Computed values

| Crystal | Space group | System | Method | V/N [A^3/atom] |
|---|---|---|---|---|
| B₄PAsSb₂ | Pmm2 | at 6 GPa | r²SCAN+D4 | 14.5 |
| Cs₂NaLiTeSe | I2₁2₁2₁ | - | r²SCAN | 35.2 |
| LuHBr2 | P63/mmc | - | r²SCAN+D3(BJ) | 21.0 |
| GaAl2Sb3 | Imm2 | - | PET-OMAD-S (machine-learned potential) | 28.9 |